Relaxed structures from a DFT study of a Si dangling bond (backed by three C) near the interface of Al2O3 on 4H-SiC(0001)

They can include metastable forms and reference structures, such as a clean host or a free molecule. Learned potentials proposed many of the starting structures, and made any amorphous part.

A reaction's end (Al50C75H5O81Si75, charge +1), relaxed in r2SCAN:
286
Lattice="11.0974 0 0 -0.4268 11.0892 0 0.2194 0.2714 24.2736" pbc="T T T"
C 8.169 0.782 0.118
C 10.318 3.065 0.218
C 7.306 3.732 0.209
C 4.273 4.424 0.171
C 6.476 6.641 0.22
C 0.43 8.193 0.203
C 5.577 9.614 0.175
C 0.049 0.075 0.29
C 5.166 1.502 0.31
C 3.421 7.498 0.276
C 8.669 8.899 0.256
C 2.58 10.462 0.283
C 2.205 2.321 0.373
C 1.284 5.221 0.372
C 9.452 5.965 0.422
Si 6.477 0.251 0.796
Si 8.598 2.506 0.784
Si 5.6 3.256 0.834
Si 4.732 6.174 0.758
Si 6.883 8.386 0.783
Si 8.992 10.668 0.849
Si 0.45 1.825 0.878
Si 7.723 5.435 0.895
Si 1.695 7.001 0.86
Si 3.915 9.193 0.896
Si 0.865 9.882 0.879
Si 3.483 1.058 0.977
Si 2.63 4.041 0.995
Si 10.697 4.726 1.046
Si 9.907 7.685 0.981
C 6.462 0.285 2.721
C 8.594 2.509 2.722
C 5.596 3.257 2.746
C 4.729 6.213 2.703
C 6.9 8.427 2.709
C 3.467 1.047 2.823
C 0.485 1.791 2.776
C 2.612 4.013 2.844
C 7.726 5.459 2.785
C 1.744 6.955 2.772
C 9.876 7.694 2.838
C 3.884 9.192 2.774
C 0.908 9.913 2.774
C 9.017 10.656 2.751
C 10.712 4.729 2.879
Si 5.18 7.936 3.349
Si 1.75 0.546 3.412
Si 9.863 1.291 3.387
Si 6.887 2.017 3.357
Si 3.907 2.777 3.427
Si 8.991 4.222 3.424
Si 6.012 4.984 3.378
Si 3.04 5.748 3.407
Si 8.155 7.192 3.397
Si 2.18 8.68 3.404
Si 10.293 9.429 3.411
Si 7.311 10.152 3.368
Si 4.338 10.899 3.405
Si 0.904 3.499 3.454
Si 0.054 6.466 3.454
C 1.756 0.546 5.305
C 9.867 1.292 5.293
C 6.879 2.021 5.272
C 3.898 2.768 5.315
C 0.908 3.5 5.334
C 9.004 4.235 5.314
C 6.017 4.987 5.286
C 3.041 5.733 5.308
C 0.053 6.462 5.334
C 8.155 7.201 5.295
C 5.174 7.94 5.269
C 2.185 8.678 5.303
C 10.295 9.43 5.303
C 7.307 10.155 5.274
C 4.324 10.899 5.297
Si 6.458 0.297 5.906
Si 3.466 1.039 5.921
Si 0.477 1.773 5.933
Si 8.578 2.513 5.921
Si 5.61 3.259 5.909
Si 2.616 4.001 5.929
Si 10.717 4.732 5.939
Si 7.729 5.476 5.911
Si 4.748 6.222 5.909
Si 1.759 6.957 5.935
Si 9.864 7.703 5.923
Si 6.879 8.437 5.904
Si 3.895 9.173 5.91
Si 0.906 9.91 5.927
Si 9.011 10.657 5.914
C 6.448 0.295 7.798
C 3.466 1.041 7.81
C 0.481 1.773 7.822
C 8.573 2.517 7.816
C 5.614 3.264 7.806
C 2.615 3.998 7.824
C 10.719 4.731 7.826
C 7.742 5.481 7.8
C 4.75 6.222 7.824
C 1.757 6.947 7.829
C 9.865 7.704 7.805
C 6.877 8.441 7.799
C 3.892 9.177 7.816
C 0.91 9.902 7.817
C 9.009 10.658 7.804
Si 8.144 0.787 8.438
Si 5.178 1.534 8.425
Si 2.191 2.269 8.448
Si 10.285 2.998 8.439
Si 4.324 4.475 8.411
Si 9.446 5.984 8.442
Si 6.485 6.716 8.413
Si 3.453 7.463 8.423
Si 8.583 8.934 8.438
Si 10.725 11.13 8.438
Si 7.316 3.772 8.454
Si 1.327 5.22 8.458
Si 0.471 8.178 8.451
Si 5.601 9.666 8.452
Si 2.608 10.413 8.452
C 8.122 0.782 10.336
C 5.176 1.554 10.3
C 10.272 2.985 10.323
C 9.455 6 10.315
C 6.485 6.711 10.325
C 0.484 8.159 10.348
C 8.574 8.938 10.321
C 10.731 11.114 10.325
C 2.202 2.281 10.362
C 7.319 3.795 10.375
C 4.326 4.483 10.352
C 1.325 5.204 10.367
C 3.453 7.449 10.365
C 5.591 9.66 10.361
C 2.612 10.419 10.361
Si 4.775 6.226 10.616
Si 0.475 1.759 10.911
Si 8.557 2.5 10.906
Si 5.631 3.253 10.944
Si 10.683 4.723 10.949
Si 9 10.658 10.917
Si 6.411 0.301 10.983
Si 3.489 1.062 10.964
Si 2.603 4.001 10.965
Si 7.797 5.527 11.035
Si 1.734 6.911 10.98
Si 9.856 7.72 10.968
Si 6.879 8.443 10.998
Si 3.89 9.185 10.968
Si 0.908 9.877 10.961
H 0.51 1.718 12.386
O 10.57 4.675 12.532
O 6.186 0.356 12.613
O 3.628 1.143 12.639
O 8.426 2.445 12.564
O 5.584 3.202 12.612
O 2.769 4.028 12.639
O 1.84 6.867 12.637
O 9.739 7.895 12.62
O 6.882 8.261 12.594
O 3.791 9.248 12.615
O 0.89 9.667 12.602
O 9.067 10.733 12.551
O 7.976 5.711 12.661
H 4.976 5.892 12.765
H 4.992 6.655 12.789
Al 4.261 10.826 13.492
Al 3.963 2.866 13.596
Al 8.114 7.434 13.567
Al 9.353 4.108 13.674
Al 1.976 8.482 13.705
Al 10.168 9.437 13.706
Al 9.567 1.047 13.76
Al 6.898 2.358 13.762
Al 2.512 5.413 13.97
O 10.324 2.625 14.134
O 10.508 11.133 14.394
O 7.962 1.027 14.608
O 5.127 1.926 14.639
O 7.729 3.775 14.588
O 8.685 8.919 14.616
O 2.709 10.147 14.591
O 3.919 4.391 14.739
O 2.868 7.08 14.735
O 2.063 1.738 14.837
O 0.449 8.73 14.781
Al 1.119 11.106 14.875
O 1.237 4.567 14.975
O 9.749 5.246 15.045
Al 0.698 2.82 15.062
O 5.166 10.435 15.125
O 7.603 6.824 15.231
Al 7.926 5.141 15.735
Al 6.687 11.174 15.782
Al 0.107 5.509 16.003
Al 3.831 9.613 16.067
Al 8.138 8.387 16.227
Al 4.746 1.393 16.268
Al 4.441 4.407 16.43
Al 2.837 7.169 16.5
O 10.962 2.393 16.629
O 0.974 6.893 16.646
Al 0.369 8.62 16.615
O 0.597 10.708 16.605
O 6.236 4.388 16.753
O 4.529 8 16.821
O 2.31 8.892 16.837
O 6.407 1.386 16.892
O 7.365 10.012 16.902
O 3.475 11.125 17.009
O 4.055 2.788 17.145
O 9.698 8.461 17.147
O 8.891 5.07 17.313
O 3.25 5.54 17.27
Al 0.236 0.96 17.583
O 0.338 4.706 17.647
Al 6.853 2.951 17.7
O 7.287 7.44 17.71
Al 10.037 3.57 17.758
Al 1.925 10.456 17.848
O 8.533 2.627 18.092
Al 5.625 7.775 18.208
O 1.857 1.111 18.375
Al 1.873 5.178 18.42
Al 8.643 6.481 18.363
O 9.658 11.212 18.541
Al 3.284 2.131 18.595
O 0.578 9.076 18.604
Al 7.116 10.308 18.687
O 5.537 9.479 18.883
Al 9.895 9.085 18.981
O 10.648 2.591 19.217
O 2.379 3.569 19.21
O 2.694 10.002 19.34
Al 9.148 1.452 19.402
O 6.159 3.458 19.355
O 9.825 7.242 19.42
O 7.368 0.809 19.549
O 4.606 1.186 19.47
O 5.355 6.457 19.513
O 8.179 9.292 19.611
O 1.69 6.447 19.68
Al 4.306 10.467 19.674
O 8.133 5.506 19.763
Al 1.779 8.426 19.828
Al 6.472 5.115 19.945
Al 1.015 2.837 20.115
Al 5.921 2.044 20.454
O 3.38 8.135 20.602
Al 9.435 6.286 20.923
O 10.202 9.7 20.939
O 1.522 1.364 21.037
Al 4.422 6.893 21.06
O 9.621 1.161 21.198
O 0.67 4.183 21.179
Al 1.504 5.815 21.427
Al 8.515 9.181 21.407
O 4.512 10.331 21.436
Al 11.159 0.258 21.485
O 1.364 9.098 21.514
O 4.424 2.554 21.599
O 3.419 5.47 21.597
O 11.024 6.845 21.734
O 8.283 7.392 21.713
O 7.207 2.336 21.788
O 6.443 5.142 21.781
O 5.728 7.879 21.852
O 9.249 4.688 22.014
Al 3.023 9.332 22.04
O 7.27 10.359 21.965
Al 2.986 1.437 22.124
Al 8.263 0.94 22.378
Al 7.657 3.953 22.515
Al -0.004 8.522 22.525
Al 5.754 9.598 22.482
Al 3.939 4.063 22.61
Al 6.882 6.782 22.565
Al 10.842 4.197 22.73
O 2.756 10.957 23.034
O 0.391 0.352 23.139
O 3.514 8.036 23.121
O 9.368 9.148 23.114
O 2.603 2.816 23.172
O 1.227 5.25 23.216
H 5.36 1.766 23.49
H 9.724 6.284 23.608

A reaction's end (Al50C75H5O81Si75, charge +1), relaxed in r2SCAN:
286
Lattice="11.0974 0 0 -0.4268 11.0892 0 0.2194 0.2714 24.2736" pbc="T T T"
C 8.17 0.786 0.118
C 10.319 3.069 0.218
C 7.307 3.736 0.208
C 4.274 4.428 0.171
C 6.477 6.646 0.219
C 0.431 8.197 0.203
C 5.578 9.618 0.175
C 0.05 0.08 0.29
C 5.167 1.507 0.31
C 3.422 7.503 0.276
C 8.67 8.903 0.255
C 2.581 10.466 0.283
C 2.206 2.326 0.373
C 1.285 5.225 0.371
C 9.453 5.969 0.422
Si 6.477 0.255 0.796
Si 8.599 2.51 0.784
Si 5.601 3.261 0.834
Si 4.732 6.179 0.758
Si 6.884 8.39 0.782
Si 8.993 10.673 0.849
Si 0.451 1.83 0.877
Si 7.723 5.439 0.894
Si 1.696 7.006 0.86
Si 3.916 9.197 0.896
Si 0.866 9.887 0.878
Si 3.484 1.062 0.977
Si 2.631 4.045 0.995
Si 10.698 4.73 1.046
Si 9.908 7.689 0.98
C 6.463 0.289 2.72
C 8.595 2.513 2.722
C 5.597 3.261 2.746
C 4.73 6.217 2.703
C 6.901 8.431 2.709
C 3.467 1.051 2.823
C 0.486 1.796 2.776
C 2.613 4.018 2.844
C 7.727 5.463 2.785
C 1.745 6.959 2.772
C 9.876 7.699 2.838
C 3.885 9.196 2.773
C 0.909 9.917 2.773
C 9.018 10.66 2.751
C 10.713 4.733 2.879
Si 5.181 7.94 3.349
Si 1.751 0.551 3.412
Si 9.864 1.296 3.387
Si 6.887 2.021 3.357
Si 3.908 2.782 3.427
Si 8.991 4.226 3.424
Si 6.013 4.989 3.378
Si 3.041 5.752 3.407
Si 8.156 7.197 3.397
Si 2.181 8.684 3.403
Si 10.294 9.434 3.411
Si 7.312 10.156 3.368
Si 4.339 10.904 3.405
Si 0.905 3.503 3.453
Si 0.055 6.471 3.453
C 1.757 0.551 5.305
C 9.867 1.297 5.293
C 6.88 2.026 5.272
C 3.899 2.773 5.315
C 0.909 3.504 5.333
C 9.005 4.239 5.314
C 6.018 4.992 5.286
C 3.041 5.738 5.308
C 0.054 6.467 5.334
C 8.156 7.206 5.295
C 5.175 7.944 5.268
C 2.186 8.683 5.302
C 10.296 9.434 5.303
C 7.308 10.16 5.274
C 4.324 10.903 5.297
Si 6.458 0.302 5.906
Si 3.466 1.043 5.921
Si 0.477 1.778 5.933
Si 8.579 2.518 5.921
Si 5.611 3.264 5.909
Si 2.617 4.006 5.928
Si 10.717 4.737 5.939
Si 7.73 5.481 5.911
Si 4.749 6.226 5.909
Si 1.76 6.961 5.935
Si 9.864 7.707 5.922
Si 6.88 8.441 5.904
Si 3.896 9.177 5.91
Si 0.906 9.914 5.927
Si 9.011 10.661 5.914
C 6.449 0.3 7.797
C 3.467 1.046 7.81
C 0.482 1.777 7.822
C 8.574 2.521 7.815
C 5.615 3.268 7.806
C 2.616 4.002 7.824
C 10.72 4.736 7.826
C 7.742 5.485 7.8
C 4.751 6.226 7.824
C 1.758 6.952 7.829
C 9.866 7.709 7.805
C 6.877 8.445 7.799
C 3.893 9.181 7.816
C 0.911 9.906 7.817
C 9.01 10.663 7.804
Si 8.145 0.792 8.438
Si 5.179 1.538 8.425
Si 2.192 2.274 8.448
Si 10.286 3.002 8.439
Si 4.325 4.48 8.411
Si 9.446 5.989 8.442
Si 6.486 6.721 8.413
Si 3.454 7.467 8.423
Si 8.584 8.939 8.438
Si 10.726 11.135 8.438
Si 7.317 3.776 8.454
Si 1.328 5.224 8.458
Si 0.472 8.182 8.451
Si 5.602 9.671 8.452
Si 2.609 10.418 8.452
C 8.123 0.787 10.336
C 5.177 1.558 10.3
C 10.273 2.989 10.323
C 9.456 6.004 10.315
C 6.486 6.716 10.325
C 0.485 8.163 10.348
C 8.575 8.942 10.321
C 10.732 11.118 10.325
C 2.203 2.285 10.362
C 7.32 3.8 10.375
C 4.327 4.487 10.352
C 1.326 5.208 10.367
C 3.454 7.454 10.365
C 5.592 9.664 10.361
C 2.613 10.424 10.361
Si 4.776 6.231 10.617
Si 0.476 1.764 10.912
Si 8.558 2.505 10.906
Si 5.632 3.258 10.944
Si 10.684 4.727 10.949
Si 9.001 10.663 10.917
Si 6.412 0.306 10.983
Si 3.49 1.067 10.964
Si 2.604 4.006 10.964
Si 7.798 5.532 11.035
Si 1.735 6.915 10.98
Si 9.857 7.724 10.968
Si 6.88 8.447 10.998
Si 3.891 9.19 10.968
Si 0.908 9.882 10.961
H 0.51 1.723 12.386
O 10.571 4.679 12.532
O 6.186 0.361 12.613
O 3.629 1.149 12.639
O 8.427 2.45 12.564
O 5.585 3.207 12.611
O 2.771 4.033 12.639
O 1.841 6.871 12.637
O 9.739 7.899 12.62
O 6.881 8.264 12.595
O 3.791 9.253 12.615
O 0.891 9.671 12.603
O 9.068 10.738 12.551
O 7.976 5.717 12.66
H 4.97 5.902 12.761
H 5.018 6.664 12.784
Al 4.262 10.831 13.492
Al 3.966 2.872 13.596
Al 8.114 7.438 13.566
Al 9.355 4.111 13.675
Al 1.977 8.486 13.705
Al 10.169 9.44 13.707
Al 9.569 1.05 13.761
Al 6.899 2.362 13.762
Al 2.513 5.418 13.97
O 10.326 2.629 14.134
O 10.509 11.137 14.395
O 7.963 1.032 14.608
O 5.129 1.931 14.639
O 7.73 3.779 14.588
O 8.685 8.923 14.615
O 2.71 10.151 14.591
O 3.92 4.396 14.739
O 2.868 7.085 14.735
O 2.063 1.741 14.84
O 0.45 8.735 14.782
Al 1.119 11.109 14.876
O 1.238 4.571 14.976
O 9.75 5.25 15.045
Al 0.699 2.824 15.063
O 5.166 10.441 15.126
O 7.604 6.829 15.231
Al 7.927 5.146 15.735
Al 6.688 11.179 15.782
Al 0.108 5.513 16.004
Al 3.831 9.617 16.067
Al 8.139 8.392 16.227
Al 4.747 1.397 16.267
Al 4.442 4.412 16.43
Al 2.838 7.173 16.501
O 10.962 2.398 16.629
O 0.974 6.897 16.646
Al 0.369 8.625 16.615
O 0.598 10.712 16.605
O 6.237 4.393 16.753
O 4.53 8.004 16.821
O 2.31 8.897 16.838
O 6.408 1.39 16.892
O 7.366 10.016 16.902
O 3.476 11.129 17.009
O 4.056 2.792 17.145
O 9.699 8.466 17.147
O 8.892 5.075 17.313
O 3.252 5.544 17.27
Al 0.237 0.964 17.584
O 0.34 4.71 17.647
Al 6.854 2.955 17.7
O 7.288 7.445 17.71
Al 10.038 3.574 17.758
Al 1.925 10.46 17.848
O 8.533 2.632 18.093
Al 5.626 7.779 18.208
O 1.858 1.116 18.375
Al 1.874 5.182 18.42
Al 8.644 6.485 18.363
O 9.657 11.216 18.541
Al 3.285 2.135 18.595
O 0.579 9.081 18.604
Al 7.117 10.312 18.687
O 5.538 9.483 18.883
Al 9.896 9.089 18.981
O 10.65 2.594 19.216
O 2.381 3.573 19.209
O 2.695 10.006 19.341
Al 9.149 1.456 19.402
O 6.16 3.463 19.355
O 9.826 7.247 19.42
O 7.369 0.814 19.549
O 4.606 1.191 19.47
O 5.356 6.461 19.513
O 8.179 9.296 19.61
O 1.69 6.451 19.68
Al 4.306 10.471 19.674
O 8.134 5.511 19.762
Al 1.779 8.43 19.828
Al 6.473 5.119 19.945
Al 1.016 2.841 20.115
Al 5.922 2.049 20.454
O 3.38 8.139 20.602
Al 9.436 6.29 20.922
O 10.202 9.704 20.939
O 1.523 1.368 21.037
Al 4.422 6.897 21.059
O 9.622 1.166 21.198
O 0.671 4.187 21.179
Al 1.505 5.819 21.426
Al 8.515 9.185 21.406
O 4.513 10.335 21.436
Al 11.16 0.262 21.485
O 1.364 9.103 21.514
O 4.425 2.558 21.598
O 3.42 5.474 21.597
O 11.025 6.849 21.734
O 8.284 7.396 21.712
O 7.208 2.34 21.788
O 6.444 5.146 21.781
O 5.728 7.883 21.851
O 9.25 4.692 22.013
Al 3.024 9.336 22.04
O 7.271 10.363 21.965
Al 2.987 1.442 22.124
Al 8.264 0.945 22.378
Al 7.658 3.958 22.515
Al -0.003 8.526 22.525
Al 5.755 9.603 22.482
Al 3.94 4.067 22.61
Al 6.883 6.787 22.565
Al 10.843 4.201 22.73
O 2.756 10.962 23.034
O 0.391 0.355 23.139
O 3.515 8.04 23.121
O 9.369 9.152 23.114
O 2.604 2.82 23.171
O 1.228 5.254 23.216
H 5.36 1.77 23.489
H 9.725 6.288 23.608

A reaction's end (Al50C75H5O81Si75, charge +1), relaxed in HSE06:
286
Lattice="11.0974 0 0 -0.4268 11.0892 0 0.2194 0.2714 24.2736" pbc="T T T"
C 8.167 0.79 0.127
C 10.316 3.076 0.227
C 7.304 3.74 0.218
C 4.273 4.432 0.183
C 6.475 6.65 0.23
C 0.428 8.202 0.21
C 5.576 9.621 0.188
C 0.047 0.084 0.291
C 5.165 1.512 0.323
C 3.42 7.511 0.284
C 8.669 8.906 0.254
C 2.579 10.474 0.277
C 2.206 2.331 0.374
C 1.281 5.229 0.369
C 9.451 5.972 0.432
Si 6.475 0.259 0.807
Si 8.597 2.514 0.793
Si 5.598 3.265 0.848
Si 4.729 6.186 0.77
Si 6.885 8.395 0.794
Si 0.45 1.834 0.883
Si 7.722 5.443 0.905
Si 1.693 7.009 0.868
Si 3.911 9.205 0.907
Si 0.865 9.893 0.886
Si 8.991 10.675 0.856
Si 3.481 1.067 0.988
Si 2.626 4.05 1.003
Si 9.905 7.695 0.989
Si 10.697 4.734 1.056
C 6.462 0.294 2.728
C 8.593 2.518 2.727
C 4.728 6.222 2.711
C 6.899 8.435 2.716
C 3.465 1.055 2.833
C 0.485 1.8 2.78
C 5.596 3.267 2.755
C 7.725 5.467 2.793
C 1.743 6.964 2.778
C 9.875 7.703 2.845
C 3.883 9.203 2.783
C 0.908 9.922 2.779
C 9.016 10.664 2.757
C 2.61 4.022 2.851
C 10.712 4.738 2.888
Si 1.749 0.555 3.417
Si 9.863 1.3 3.391
Si 6.886 2.025 3.362
Si 3.906 2.787 3.433
Si 8.99 4.23 3.428
Si 6.011 4.994 3.385
Si 3.04 5.757 3.412
Si 8.154 7.201 3.402
Si 5.179 7.946 3.354
Si 2.179 8.689 3.408
Si 10.293 9.439 3.415
Si 7.31 10.16 3.373
Si 4.338 10.909 3.411
Si 0.903 3.507 3.458
Si 0.054 6.476 3.458
C 1.755 0.555 5.308
C 9.867 1.302 5.294
C 6.879 2.031 5.274
C 3.898 2.778 5.319
C 0.908 3.508 5.337
C 9.004 4.243 5.316
C 6.016 4.997 5.289
C 3.04 5.743 5.312
C 0.053 6.472 5.337
C 8.155 7.211 5.297
C 5.173 7.949 5.271
C 2.184 8.687 5.305
C 10.295 9.439 5.305
C 7.308 10.165 5.276
C 4.324 10.908 5.301
Si 6.458 0.307 5.906
Si 3.465 1.048 5.921
Si 0.477 1.782 5.934
Si 8.578 2.522 5.921
Si 5.611 3.269 5.909
Si 2.616 4.011 5.93
Si 10.717 4.742 5.939
Si 7.729 5.485 5.91
Si 4.747 6.232 5.911
Si 1.758 6.966 5.937
Si 9.863 7.712 5.922
Si 6.878 8.447 5.902
Si 3.895 9.183 5.911
Si 0.905 9.919 5.928
Si 9.01 10.666 5.913
C 6.449 0.305 7.795
C 3.466 1.052 7.809
C 0.482 1.782 7.821
C 8.573 2.525 7.813
C 5.615 3.273 7.805
C 2.614 4.008 7.824
C 10.719 4.741 7.825
C 7.742 5.49 7.797
C 4.75 6.232 7.824
C 1.756 6.956 7.828
C 9.865 7.714 7.803
C 6.877 8.452 7.794
C 3.891 9.188 7.814
C 0.91 9.911 7.815
C 9.009 10.668 7.802
Si 8.144 0.797 8.435
Si 5.178 1.543 8.42
Si 2.192 2.279 8.446
Si 10.285 3.007 8.433
Si 7.318 3.782 8.45
Si 4.325 4.484 8.407
Si 9.446 5.994 8.437
Si 6.487 6.728 8.406
Si 3.451 7.474 8.42
Si 0.471 8.188 8.448
Si 8.583 8.944 8.432
Si 5.601 9.676 8.447
Si 2.608 10.424 8.449
Si 10.725 11.139 8.434
Si 1.326 5.229 8.458
C 8.121 0.791 10.331
C 5.177 1.564 10.293
C 10.272 2.992 10.313
C 4.329 4.493 10.344
C 9.456 6.01 10.309
C 6.486 6.724 10.31
C 0.483 8.168 10.342
C 8.573 8.947 10.313
C 10.733 11.122 10.319
C 2.203 2.292 10.359
C 7.324 3.808 10.368
C 1.323 5.213 10.368
C 3.452 7.461 10.356
C 5.591 9.67 10.351
C 2.611 10.431 10.357
Si 4.777 6.239 10.601
Si 0.475 1.768 10.901
Si 8.559 2.509 10.899
Si 5.637 3.263 10.929
Si 10.677 4.728 10.942
Si 9.002 10.667 10.906
Si 6.409 0.31 10.975
Si 3.491 1.074 10.96
Si 2.608 4.012 10.957
Si 7.795 5.544 11.026
Si 1.735 6.923 10.974
Si 9.854 7.731 10.959
Si 6.879 8.451 10.988
Si 3.891 9.198 10.957
Si 0.908 9.885 10.957
H 0.503 1.727 12.374
O 10.547 4.664 12.522
O 9.07 10.736 12.538
O 6.182 0.365 12.603
O 3.636 1.163 12.634
O 8.434 2.447 12.558
O 5.601 3.211 12.597
O 2.79 4.041 12.631
O 7.952 5.744 12.643
O 1.841 6.882 12.627
O 9.734 7.904 12.608
O 6.874 8.27 12.582
O 3.797 9.264 12.6
O 0.89 9.669 12.595
H 4.951 5.912 12.692
H 5.017 6.676 12.718
Al 4.258 10.833 13.48
Al 4.007 2.889 13.57
Al 8.103 7.435 13.551
Al 9.371 4.067 13.682
Al 1.972 8.479 13.697
Al 10.158 9.43 13.697
Al 9.565 1.028 13.757
Al 6.907 2.355 13.754
Al 2.517 5.395 13.978
O 10.335 2.595 14.136
O 10.487 11.109 14.401
O 7.957 1.023 14.601
O 5.14 1.944 14.634
O 7.74 3.773 14.576
O 8.678 8.91 14.607
O 2.708 10.125 14.584
O 3.926 4.386 14.736
O 2.862 7.063 14.728
O 0.454 8.75 14.778
O 2.034 1.68 14.869
Al 1.096 11.055 14.883
O 1.245 4.535 14.976
Al 0.7 2.784 15.077
O 9.766 5.203 15.054
O 5.147 10.462 15.129
O 7.628 6.814 15.227
Al 7.956 5.134 15.725
Al 6.681 11.18 15.782
Al 0.121 5.48 16.006
Al 3.816 9.612 16.062
Al 8.144 8.382 16.222
Al 4.742 1.378 16.252
Al 4.44 4.387 16.43
Al 2.831 7.159 16.492
O 10.955 2.382 16.644
O 0.966 6.883 16.626
Al 0.366 8.613 16.613
O 0.581 10.682 16.62
O 6.23 4.368 16.754
O 4.52 8.003 16.82
O 2.299 8.88 16.833
O 6.401 1.383 16.89
O 7.36 10.011 16.895
O 3.464 11.119 17.009
O 4.047 2.769 17.14
O 9.698 8.456 17.149
O 8.894 5.071 17.317
O 3.247 5.529 17.266
Al 0.233 0.945 17.589
Al 6.849 2.943 17.706
O 0.345 4.696 17.65
O 7.284 7.443 17.703
Al 10.037 3.563 17.767
Al 1.919 10.438 17.852
O 8.53 2.628 18.101
Al 5.623 7.78 18.202
O 1.85 1.088 18.385
Al 1.879 5.162 18.425
Al 8.635 6.481 18.363
O 9.652 11.213 18.547
Al 3.277 2.108 18.589
O 0.577 9.063 18.619
Al 7.121 10.307 18.684
O 5.542 9.478 18.886
Al 9.893 9.074 18.983
O 10.642 2.594 19.233
O 2.374 3.549 19.21
O 2.705 9.975 19.333
Al 9.145 1.448 19.407
O 6.157 3.461 19.363
O 9.815 7.241 19.422
O 7.369 0.807 19.546
O 4.6 1.181 19.482
O 5.355 6.46 19.514
O 8.184 9.298 19.616
O 1.694 6.431 19.684
Al 4.307 10.46 19.68
O 8.127 5.514 19.765
Al 1.776 8.42 19.843
Al 6.471 5.118 19.951
Al 1.01 2.834 20.129
Al 5.911 2.052 20.462
O 3.365 8.12 20.628
Al 9.427 6.294 20.927
O 10.2 9.696 20.962
O 1.516 1.366 21.056
Al 4.423 6.887 21.062
O 9.613 1.153 21.206
O 0.673 4.18 21.198
Al 1.504 5.812 21.431
Al 8.51 9.186 21.415
O 4.502 10.319 21.443
Al 11.151 0.258 21.502
O 1.362 9.105 21.524
O 4.416 2.552 21.612
O 3.42 5.468 21.61
O 11.023 6.847 21.734
O 8.277 7.399 21.717
O 7.202 2.339 21.792
O 6.443 5.145 21.786
O 5.722 7.872 21.86
O 9.244 4.698 22.019
O 7.259 10.357 21.973
Al 2.983 1.441 22.14
Al 3.02 9.327 22.053
Al 8.253 0.94 22.384
Al 7.655 3.957 22.523
Al -0.013 8.53 22.529
Al 5.743 9.591 22.495
Al 3.94 4.064 22.625
Al 6.882 6.783 22.574
Al 10.836 4.22 22.742
O 3.529 8.059 23.149
O 9.354 9.143 23.131
O 2.758 10.963 23.054
O 0.381 0.34 23.153
O 2.61 2.815 23.194
O 1.224 5.264 23.23
H 5.358 1.78 23.503
H 9.721 6.291 23.617
